{"formula": "gaseous (bis(trimethylsilyl)amido)diethylindium (InEt2(hmds))", "case": "Si atom (bonded to N and 3 C; one of 2 alike), free molecule", "xc": "r²SCAN on r²SCAN+rVV10 geometries", "Bader charge of Si (ground state) [e]": 2.87, "Bader charge of Si (with the core hole, counting its charge) [e]": 2.22}
{"formula": "dehydrated amorphous SiO2 with strained, exposed Si sites and 1.4 free OH/nm²", "case": "surface Si atom (bonded to 4 O, and to P of the adsorbate; 1.5 Å below the adsorbate-free surface's top heavy atom) beside intact adsorbed PH3, surface coverage 0.69 nm⁻²", "xc": "r²SCAN on r²SCAN+rVV10 geometries", "remark": "one small patch, and a learned potential made the glass; the surface is metastable, as it has a lower form", "Bader charge of Si (ground state) [e]": 3.15, "Bader charge of Si (with the core hole, counting its charge) [e]": 2.98}
{"formula": "a-HfO2/a-SiO2 between TiN(001) electrodes with 1.7 extra O atoms per nm²", "case": "Si atom (bonded to 5 O at 1.63 to 1.81 Å; bonded to the added O; 3.8 Å into the amorphous SiO2 from the electrode's outer plane) at interstitial O (2.0 Å into the amorphous SiO2 from the electrode's outer plane) in a stack", "xc": "DFT-r2SCAN", "remark": "one small model of the interface", "Bader charge of Si (ground state) [e]": 3.36, "gain of electrons on the atom with a core hole (in the bands within about 1 eV of the Fermi level)": 0.00}
{"formula": "clean RuAl(110)", "case": "Si atom (in H4NSi3; bonded to H and N, and to 2 Ru and 2 Al of the surface) of reacted trisilylamine (split into H4NSi3 (on Al and Ru) and 5 × H (on Ru)), surface coverage 1.00 nm⁻²", "xc": "r²SCAN on r²SCAN+rVV10 geometries", "remark": "other products may be lower", "Bader charge of Si (ground state) [e]": 1.34, "Bader charge of Si (with the core hole, counting its charge) [e]": 0.59, "adsorbate's gain of Bader electrons with the core hole (which overstates the charge transfer)": 1.33}
{"formula": "monoclinic HfO2", "sg": "P21/c", "case": "substitutional Si on the Hf site next to substitutional C on the O site, charge +2, on the O site with 3 Hf at 2.04 to 2.14 Å, atom: Si with 4 O at 1.72 to 1.86 Å and 1 C at 1.84 Å, part of the defect", "xc": "DFT-r2SCAN", "Bader charge of Si (ground state) [e]": 3.08}
{"formula": "Si(100)-(2×1), with one OH and one H on each dimer, and every OH on the same side of the row", "case": "surface Si atom (bonded to 3 Si, and to N of the adsorbate; 2.8 Å below the adsorbate-free surface's top heavy atom) beside reacted NF3 (split into N (on Si) and 3 × F (on Si)), coverage 0.85 per nm²", "xc": "r²SCAN on r²SCAN+rVV10 geometries", "remark": "other products may be lower", "Bader charge of Si (ground state) [e]": 0.80, "Bader charge of Si (with the core hole, counting its charge) [e]": -0.41}
{"formula": "Mo2N", "sg": "I41/amd", "case": "Si migration by the interstitial mechanism", "xc": "DFT-r2SCAN", "Bader charge of Si (in the lowest state) [e]": -0.12, "magnetic moment of Si (in the lowest state) [μB]": 0.0, "relaxation volume (in the lowest state) [Å³]": 17.5, "shortest Si-Mo distance (in the lowest state) [Å]": 2.26, "shortest Si-N distance (in the lowest state) [Å]": 2.86}
{"formula": "4H-SiC", "case": "N interstitial defect next to substitutional P on the C site, polytype 4H, defect charge 0, C position with 4-fold Si coordination at 1.88-1.90 Å", "xc": "DFT-r2SCAN", "Bader charge of Si (one atom 1.6 Å from the defect's centre) [e]": 2.68, "Bader charge of Si (one atom 1.9 Å from the defect's centre) [e]": 2.68, "Bader charge of C (one atom 2.0 Å from the defect's centre) [e]": -1.66, "Bader charge of C (one atom 2.5 Å from the defect's centre) [e]": -2.72, "Bader charge of Si (one atom 2.5 Å from the defect's centre) [e]": 2.81, "Bader charge of C (one atom 2.6 Å from the defect's centre) [e]": -2.73}